Computed values

formula & space group & case & functional & remark & result \\
\hline
MoNi7 & P-6m2 & +1% biaxial strain in the (0001) plane, other dimensions held & MVS & - & mean density of states in a window of roughly ±0.2 eV centred on EF 1.102 states/eV per atom \\
TiNbCo5Pt intermetallic & Pmm2 & - & rSCAN & - & mean density of states in a window of roughly ±0.2 eV centred on EF 0.739 states/eV per atom \\
cadmium zirconium oxide (CdZr3O) & Cmcm & - & DFT-PBEsol & - & mean density of states in a window of roughly ±0.2 eV centred on EF 0.689 states/eV per atom; GH 64.25 GPa; VRH-averaged elastic modulus E 166.0 GPa; Poisson's ratio (Voigt–Reuss–Hill average) 0.292; polycrystalline longitudinal elastic wave velocity vl 5.388 km/s; transverse acoustic velocity vT in polycrystalline form 2.920 km/s \\
cobalt palladium platinum telluride (CoPd2PtTe6) & R-3 & at 2 GPa & r²SCAN+rVV10 & doubtful & mean density of states in a window of roughly ±0.2 eV centred on EF 0.448 states/eV per atom \\